compound  space group  system  functional  Voronoi spin population of the atom [electrons]
4H-SiC  P63mc  Pd on Si's site, 4H polytype, charge +1, spin 1/2, on the hexagonal site of Si, about C3v symmetry, nucleus: Pd with 4 C at 2.02 to 2.09 Å, part of the defect, 2.09 Å from the atom with the most spin  r²SCAN on HSE06 geometries  0.261